gaseous VF3
functional: ωB97M-V//PBE0-D3(BJ)
relative energy of the broken-symmetry singlet (triplet = 0): 32.1 kJ mol⁻¹

gaseous Ni(nacnac)2, nacnac: N,N'-dimethyl-2,4-pentanediiminato
functional: r2SCAN-D4//PBE0-D3(BJ)
relative energy of the broken-symmetry singlet (triplet = 0): 23.1 kJ mol⁻¹

gaseous RhF5
functional: r2SCAN-D4//PBE0-D3(BJ)
energy of the broken-symmetry singlet relative to the triplet: 22.7 kJ/mol
energy of the quintet relative to the triplet: 16.5 kJ/mol

gaseous MoOI2
functional: ωB97M-V//PBE0-D3(BJ)
energy of the broken-symmetry singlet relative to the triplet: 27.2 kJ/mol

gaseous RhF
functional: ωB97M-V//PBE0-D3(BJ)
remark: spin-orbit coupling is treated only roughly; the program warned about an electronic state
relative energy of the broken-symmetry singlet (triplet = 0): 18.3 kJ mol⁻¹

gaseous TiH2
functional: r2SCAN-D4//PBE0-D3(BJ)
relative energy of the broken-symmetry singlet (triplet = 0): 41.9 kJ mol⁻¹

gaseous ReBr5
functional: PBE0-D3(BJ)
relative energy of the broken-symmetry singlet (triplet = 0): 28.4 kJ mol⁻¹

gaseous [MoBr5]2
functional: PBE0-D3(BJ)
remark: a ground state's spin is unsure
relative energy of the broken-symmetry singlet (triplet = 0): 0.6 kJ mol⁻¹